{"formula": "C6H22Br4N2Sn", "sg": "P-1", "case": "at 2 GPa", "xc": "rVV10", "wavenumber of the lowest-lying optical phonon at the Brillouin zone centre (negative if imaginary) [cm⁻¹]": 40.72}